DFT results

## fluorinated monoclinic HfO2(-111), with 18.3 F per nm², reaction Hf(NH2)3* + F* → Hf vacancy + HfF(NH2)3(g) at a top Hf atom (originally bonded to 6 F; already out on the surface, 6.3 Å from its lattice site), in a rebuilt form of the surface, 1.31 nm² cell
ωB97M-V//r2SCAN+rVV10 results
remark: not checked against measurements; the surface has many rebuilt forms, and lower ones may exist; the surface is metastable, as it has a lower form
desorption energy (E_des) of the etch product: 3.92 eV

## fluorinated α-Al2O3(0001), with 10.2 F per nm², reaction Al(THF)* + 3 F* → Al vacancy + AlF3(THF)(g) at a top Al atom (originally bonded to 3 F and 3 O), in a rebuilt form of the surface, 1.37 nm² cell
HSE06-D3(BJ)//r2SCAN+rVV10 results
remark: not checked against measurements; the surface has many rebuilt forms, and lower ones may exist
desorption energy (E_des) of the etch product: 5.13 eV

## CoCl2(10-14) with a single CoCl2 unit added, reaction Co(PEt3)2* + 2 Cl* → CoCl2(PEt3)2(g) at the added Co atom (originally bonded to 4 Cl), 1.49 nm² surface cell
rev-vdW-DF2//r2SCAN+rVV10 results
remark: not checked against measurements; another spin state is close in energy
desorption energy (E_des) of the etch product: 1.67 eV

## β-ZrF4(100) with one added ZrF4 unit, reaction Zr(dmae)3* + F* → ZrF(dmae)3(g) (dmae = 2-dimethylaminoethoxide) at the added Zr atom (originally bonded to 6 F), 1.54 nm² surface cell
rev-vdW-DF2//r2SCAN+rVV10 results
remark: not checked against measurements
desorption energy (E_des) of the etch product: 3.04 eV

## MgF2(110), reaction Mg(NH2)* + F* → Mg vacancy + MgF(NH2)(g) at a top Mg atom (originally bonded to 5 F), 1.58 nm² surface cell
RPBE//r2SCAN+rVV10 results
remark: not checked against measurements; a state may be metastable
desorption energy (E_des) of the etch product: 3.79 eV

## anatase TiO2(101) covered with 10.3 F per nm², reaction TiH2* + 2 F* → Ti vacancy + TiH2F2(g) at a top Ti atom (originally bonded to 4 O and 2 F), 1.16 nm² surface cell
rev-vdW-DF2//r2SCAN+rVV10 results
remark: not checked against measurements; a state may be metastable
desorption energy (E_des) of the etch product: 3.71 eV

## InF3(01-12), reaction In(CF3COO)2* + F* → In vacancy + InF(CF3COO)2(g) at a top In atom (originally bonded to 6 F), 1.17 nm² surface cell
ωB97M-V//r2SCAN+rVV10 results
remark: not checked against measurements; a state may be metastable
desorption energy (E_des) of the etch product: 4.74 eV

## GaF3(01-12) with a single GaF3 unit added, reaction GaBr3* → GaBr3(g) at the added Ga atom (originally bonded to 6 F), 2.01 nm² surface cell
rev-vdW-DF2//r2SCAN+rVV10 results
remark: not checked against measurements
desorption energy (E_des) of the etch product: 1.71 eV

## LiF(100), reaction Li(DME)* + F* → Li vacancy + LiF(DME)(g) (DME = 1,2-dimethoxyethane) at a top Li atom (originally bonded to 5 F), 1.18 nm² cell
HSE06-D3(BJ)//r2SCAN+rVV10 results
remark: not checked against measurements
desorption energy (E_des) of the etch product: 3.80 eV

## fluorinated (110) surface of rutile SnO2 bearing 9.3 F atoms per nm², reaction Sn(dmae)2* + 2 F* → Sn vacancy + SnF2(dmae)2(g) (dmae = 2-dimethylaminoethoxide) at a top Sn atom (originally bonded to 5 O and 1 F), 1.29 nm² surface cell
HSE06-D3(BJ)//r2SCAN+rVV10 results
remark: not checked against measurements; a ligand is more a radical than an anion; a state may be metastable; its electronic state is in doubt; sensitive to the slab's thickness
desorption energy (E_des) of the etch product: 3.12 eV

## pristine CuO(111) surface, reaction CuCl2(NH3)2* + 2 H* (on O) → Cu vacancy holding 2 H + CuCl2(NH3)2(g) at a top Cu atom (originally bonded to 3 O), 1.39 nm² surface cell
r2SCAN+rVV10 results
remark: not checked against measurements; a state may be metastable; an electron also moves, which the equation doesn't show; another spin state is close in energy; r2SCAN+rVV10 distorts this crystal's cell
desorption energy (E_des) of the etch product: 2.46 eV

## β-ZrF4 (-111) surface, reaction ZrH3* + F* → Zr vacancy + ZrH3F(g) at a top Zr atom (originally bonded to 6 F), 1.80 nm² surface cell
HSE06-D3(BJ)//r2SCAN+rVV10 results
remark: not checked against measurements
desorption energy (E_des) of the etch product: 3.37 eV